DFT results

Calculations on P1 Sb1 Si1 Zn1 (#9) ((001) biaxial strain, ε = +0.75%) with DFT-PBEsol (remark: doubtful) yield a low-frequency dielectric constant of 15.8. With BEEF-vdW, we obtain for As3 La6 P1 (#8) ([100] axis strained uniaxially by +1.5%) a volume of 33.7 Å^3/atom. Calculations on Ir3Zn (Pmmm) with hybrid DFT (HSE06) yield an aggregate shear-wave velocity V$_S$ of 2.644 km/s and a θ$_D$ from the mean sound velocity of 365.8 K. Calculations on In2 Mg1 O6 Si1 (#148) with AFQMC yield a cohesive energy (E$_{coh}$) of 5.157 eV per atom. Calculations on TiPd5Si4 (P4/mmm) (on the lattice of TiRu5Si4) with DFT-PBEsol yield a magnetic moment per atom of 0.04 μ_B/atom. With DFT (LDA), we obtain for Hf1 S2 Se2 Sn1 (#164) ((0001) biaxial strain, ε = -1%) an elastic strain energy of 2.163 meV/atom and an average in-plane normal stress (+ tensile, − compressive) of -1.579 GPa. With DFT-PBEsol, we obtain for Fe6AlGe (P4/mmm) a density of states within about 0.2 eV of the Fermi energy of 0.555 states/eV per atom, a spin polarization near the Fermi level of -54.30 %, a Hill-averaged shear modulus G$_H$ of 79.24 GPa, a polycrystalline Young's modulus (Hill) of 210.0 GPa, a c$_{11}$ of 245.1 GPa and a c$_{12}$ of 179.9 GPa. With DFT-PBEsol, we obtain for Ag2 Cu2 Mg1 Sr1 (#164) a c$_{33}$ of 74.93 GPa, a c$_{44}$ of 18.37 GPa, a Poisson's ratio ν$_H$ in the Hill approximation of 0.353, a speed of sound (longitudinal, polycrystalline) of 3.690 km/s, an aggregate shear-wave velocity V$_S$ of 1.760 km/s and a θ$_D$ from the mean sound velocity of 216.9 K. With DFT (r2SCAN), we obtain for Cd3 Te5 Zn2 (#160) (+3% strain along the [11$\bar{2}$0] axis, no transverse cell relaxation) an elastic strain energy of 5.936 meV/atom and a uniaxial normal stress (compression negative) of 1.905 GPa. With SevenNet-l3i5+D3(BJ) (machine-learned potential), we obtain for Li2ZrCl6 (R-3) (remark: without LO-TO splitting) an ω$_{max}$(Γ) of 339 cm-1. With TPSSh, we obtain for O5 Pb1 Ti2 (#59) (P = 6 GPa) a theoretical E$_g$ (direct) of 2.872 eV. With r²SCAN+D3(BJ)-ATM, we obtain for Au9 Hf1 Nb2 (#164) (cell parameters taken from Nb$_2$VAu$_9$) (remark: doubtful: a missing or small moment may come from starting with too little spin, or none) a density of states within about 0.4 eV of the Fermi energy of 1.298 states/eV per atom. With mBEEF, we obtain for Al1 In1 S1 Si1 (#9) a formation energy from the elements of -0.34 eV per atom. With DFT-PBEsol, we obtain for Hf4PtCu (P4/mmm) a density of states within about 0.2 eV of the Fermi energy of 0.584 states/eV per atom, a Hill-averaged shear modulus G$_H$ of 58.21 GPa, a polycrystalline Young's modulus (Hill) of 154.1 GPa, a c$_{11}$ of 227.9 GPa, a c$_{12}$ of 89.90 GPa and a c$_{13}$ of 126.2 GPa. With optB88-vdW, we obtain for S1 Sr3 Te2 (#164) an effective mass of electrons of 0.36 m_e. With DFT (r2SCAN), we obtain for BaCdMgTe3 (Cmcm) an effective mass of electrons of 0.29 m_e. With DFT-PBEsol, we obtain for P4 Pd2 Sr1 (#139) a volume of 19.0 Å^3/atom. Calculations on AlInTe2 (Cm) with DFT (r2SCAN) yield a density of states within about 0.4 eV of the Fermi energy of 0.184 states/eV per atom. With r²SCAN+D3(BJ), we obtain for Ge3 S8 Sn1 (#12) a theoretical band gap E$_g$ of 0.90 eV. Calculations on S1 Se3 Sr6 Te2 (#12) with DFT (r2SCAN) yield a ⟨ε$_∞$⟩ of 4.872 and a static refractive index n(0) averaged over directions of 2.207. With DFT-PBEsol, we obtain for Al3 Ba1 Zn1 (#107) a room-temperature resistivity of 19.0 uOhm cm. With BLYP+D3(BJ), we obtain for α-AgGaO$_2$ (#166) ([1$\bar{1}$00] axis strained uniaxially by -1.5%) a theoretical E$_g$ (direct) of 1.547 eV. Measurements on unstrained AgGaO2 (β, cristobalite structure, Pna21) find a band gap of 2.18 eV. Calculations on Cu1 Nb1 Zn1 (#187) with DFT-PBEsol yield a c$_{13}$ of 110.3 GPa, a c$_{33}$ of 236.0 GPa, a c$_{44}$ of 56.00 GPa, a ħω_p (directional average) of 4.626 eV, a ħω_p,ab of 3.255 eV and an intraband plasma frequency ω$_p$ (E ∥ c) of 6.559 eV. With DFT (r2SCAN), we obtain for B1 Ga1 N1 Sb1 (#156) ((0001) biaxial strain, ε = +3.6%) a density of states within about 0.2 eV of the Fermi energy of 0.128 states/eV per atom, a ħω_p (directional average) of 2.603 eV, a ħω_p,ab of 2.933 eV, a (ρλ)_avg over directions of 42.04 10⁻¹⁶ Ω m², an in-plane ρλ product of 33.34 10⁻¹⁶ Ω m² and an elastic strain energy of 31.55 meV/atom.